Computed values

According to HSE06 on r²SCAN geometries, the recoil ejection of Cl from the surface of Cl-Ge(100)(2×1) with one Ge-Cl bond on each dimer atom (outermost Cl atom with 1 Cl-Ge bond to the surface, recoil along the outward surface normal, 1.28 nm² cell, 0 K) (remark: the same calculation in r2SCAN missed its lab check on differences between elements' cohesive energies) has an E_removal (neutral Cl to infinite separation, unrelaxed) of 3.50 eV.
According to r²SCAN+rVV10 on r²SCAN geometries, the recoil ejection of SiH from the surface of Si(110) with a monolayer of H in on-top sites (one per top-layer Si) (recoil group: whole SiH, direction: outward normal, Si-Si bonds to surface: 3, depth of group's Si below highest atom: 1.22 Å, cell: 1.25 nm², temperature: 0 K) (remark: the same calculation in r2SCAN missed its lab check on differences between elements' cohesive energies) has an energy to remove a neutral SiH fragment to infinity without any relaxation of 7.47 eV.
At the PBEsol on r²SCAN geometries level, the recoil ejection of N from the surface of bare β-Si3N4(10-10) (PKA: outermost N with 2 N–Si bonds to the surface, direction: outward normal, cell: 1.32 nm², temperature: 0 K) (remark: not checked against measurements) shows an E_removal (neutral N to infinite separation, unrelaxed) of 8.28 eV.
According to r²SCAN+rVV10 on r²SCAN geometries, the recoil ejection of H from the surface of Ru(0001), with a full layer of H in fcc hollows (kick along the outward normal to the H atom, which has 3 H-Ru bonds to the surface and is outermost, 1.01 nm² cell at 0 K) (remark: the same calculation in r2SCAN missed its lab check on differences between elements' cohesive energies) has an E_removal (neutral H to infinite separation, unrelaxed) of 2.94 eV.
According to r²SCAN+rVV10 on r²SCAN geometries, the recoil ejection of N from the surface of bare AlN(10-10) slab (kick 50° from the outward normal at a random open azimuth to the N atom, which has 3 N-Al bonds to the surface and is outermost, 0.93 nm² cell at 0 K) (remark: not checked against measurements) has an E_removal (neutral N to infinite separation, unrelaxed) of 9.05 eV.
According to PBEsol on r²SCAN geometries, the recoil ejection of Cl from the surface of initially bare monoclinic HfO2(-111), then modified (added HCl: 3.1 per nm²) (outermost Cl atom with 1 Cl-Hf bond to the surface, recoil along the outward surface normal, 1.31 nm² cell, 0 K) (remark: not checked against measurements) has an E_removal (neutral Cl to infinite separation, unrelaxed) of 5.70 eV.
At the r²SCAN level, the recoil ejection of O from the surface of α-cristobalite SiO2(101) with 4.9 Si-H per nm² (kick along the outward normal to the O atom, which has 2 O-Si bonds to the surface and lies 1.34 Å below the highest atom, 1.63 nm² cell at 0 K) (remark: not checked against measurements) shows an E_removal (neutral O to infinite separation, unrelaxed) of 9.51 eV.
According to HSE06 on r²SCAN geometries, the recoil ejection of GeCl from the surface of Si0.5Ge0.5(100)-2×1 passivated with one chlorine atom per dimer atom (kick 25° from the outward normal at a random open azimuth to the group GeCl as a whole, which has 2 Ge-Ge and 1 Ge-Si bonds to the surface and whose Ge lies 2.05 Å below the highest atom, 1.22 nm² cell at 0 K) (remark: not checked against measurements) has an energy to remove a neutral GeCl fragment to infinity without any relaxation of 5.11 eV.